Task: estimate the PBEsol result for Si: silicon with 1 Cu and 2 H added, and 1 Si removed, in charge state −1, structure eef94e.
Answer: energy from the start -1.97 eV